{"compound": "otherwise clean Si(001)-(2×1) surface", "system": "band of the wag of SiH2 bonded to Ge and Si (one mode per cell) at the reacting site before the step SiH2* → SiH* + H* (bridging neighbouring atoms of two dimers in one row (Si and Ge)), simulation cell of 2.4 nm²", "method": "rev-vdW-DF2", "remark": "not checked against measurements", "infrared intensity (per cell, field normal to the surface) [km/mol]": 0.3}
{"compound": "zinc-blende ZnSe", "space_group": "F-43m", "system": "As on Se's site, net spin 1 μB at charge 0 and 0 μB at charge -1", "method": "r²SCAN", "remark": "from an extrapolated curve; such values missed their lab check", "relaxation energy (charge 0, from the geometry of charge -1) [eV]": 0.17, "Huang Rhys factor (charge 0, from the geometry of charge -1)": 11}
{"compound": "ZrSiO4", "space_group": "I41/amd", "system": "F on O's site, charge 0, spin 1/2, about Cs symmetry, nucleus: O with 1 Si at 1.63 Å and 2 Zr at 2.20 to 2.26 Å, 2.26 Å from the atom with the most spin", "method": "r²SCAN on HSE06 geometries", "remark": "this charge is never the stable one; in a test radical the isotropic part was over 25% off the all-electron value", "isotropic ¹⁷O hyperfine coupling a [MHz]": 2.23, "axial ¹⁷O hyperfine coupling b (A∥ = a + 2b) [MHz]": -0.62}
{"compound": "Al self-diffusion along the coincidence interface of Al(111) with N-terminated TiN(111)", "system": "13:12 supercell match, relative rotation 16.1°, with the strain (-1.7% and -1.7%) applied to TiN", "method": "r²SCAN", "remark": "this method missed its lab check; an idealized interface; the clean interface may be only metastable", "activation energy including any defect formation (along [-101]) [eV]": 0.92, "activation energy including any defect formation (along [1-21]) [eV]": 0.92, "activation energy in the easiest direction minus the bulk's [eV]": -0.60}
{"compound": "an O vacancy near the interface of SiO2 on the polar faces of Al0.25Ga0.75N", "system": "1.4 Å into the amorphous SiO2 from interface 1, the metal face, (0001), of Al0.25Ga0.75N against SiO2, at a site bonded to 1 Ga + 2 Si", "method": "HISS", "remark": "one site in one model; includes a wider rearrangement of the stack; the carrier is trapped on other atoms nearby; not converged with the cell's size; the same calculation in HSE06 missed its lab check", "effective correlation energy U (charge +1) [eV]": 0.00, "effective correlation energy U (charge 0) [eV]": 0.96}
{"compound": "initially bare W(100), after adsorbing 30.0 F per nm²", "system": "reaction F(g) → F(surface), 0.80 nm² cell", "method": "r²SCAN+rVV10", "remark": "this method missed its lab check; a rebuilt layer, which a real surface needn't reach; r2SCAN+rVV10's magnetism here may be an artefact", "mean reaction energy (from zero up to this coverage) [eV]": -4.70}
{"compound": "one H atom on free-standing graphene with a Stone-Wales defect", "system": "where it lands", "method": "r²SCAN+rVV10", "harmonic wavenumber of the guest with the sheet held still (highest mode) [cm-1]": 2807, "harmonic wavenumber of the guest with the sheet held still (2nd highest mode) [cm-1]": 1095, "harmonic wavenumber of the guest with the sheet held still (3rd highest mode) [cm-1]": 1063}
{"compound": "a-InGaZnO (In:Ga:Zn = 2:1:3)", "system": "Zn atom (bonded to 5 O; 3.32 Å from the defect) at two interstitial H from a split H2 (charge 0; as one H on metal and a hydroxyl; the metals nearest to either H are Zn at 1.7 Å, Zn at 1.8 Å, Zn at 2.2 Å, In at 2.6 Å and In at 2.8 Å)", "method": "LAK on r²SCAN geometries", "remark": "such values missed their lab check; a learned potential made the glass", "quadrupole coupling C_Q of ⁶⁷Zn [MHz]": -19.8}
{"compound": "diffusion of the pair of substitutional P and a vacancy on Si sites along the (211) twin boundary in C11b MoSi2", "method": "RPBE", "remark": "not checked against measurements", "segregation energy from the same defect in bulk MoSi2 (negative if bound) [eV]": -0.76}
{"compound": "reaction Rh(acac)(cod)* → Rh(cod)* + acac* on Rh(211) precovered with 5.6 Al per nm²", "system": "1.78 nm² cell, acac: acetylacetonate, cod: 1,5-cyclooctadiene", "method": "rev-vdW-DF2", "remark": "this method missed its lab check on clean surfaces' barriers; the clean surface was searched harder than the layer; no saddle was found on the path", "energy of the proposed path's top less that on the clean surface, both relative to the gas [eV]": 0.07}
{"compound": "a-InGaZnO (In:Ga:Zn = 3:2:1)", "system": "Ga atom (bonded to 4 O; 3.26 Å from the defect) at an O vacancy holding one H (charge +1; as H on metal; the missing O was bonded to 2 In, 1 Ga and 1 Zn; nearest metals Ga at 1.8 Å, Zn at 2.1 Å, In at 2.2 Å, In at 2.5 Å and In at 3.4 Å)", "method": "r²SCAN", "remark": "such values missed their lab check; a learned potential made the glass", "quadrupole coupling C_Q of ⁷¹Ga [MHz]": 8.9, "field-gradient asymmetry η": 0.49}
{"compound": "copper (Cu)", "space_group": "Fm-3m", "system": "Mn_Cu–S_Cu defect pair, 3.60 Å pair in a 108-site cell, parent sites 3.57 Å apart, 4 host atoms common to both first shells", "method": "r²SCAN", "remark": "this method missed its lab check on indium's pairs in Cu and Ag", "binding energy (positive if they attract) [eV]": -0.049}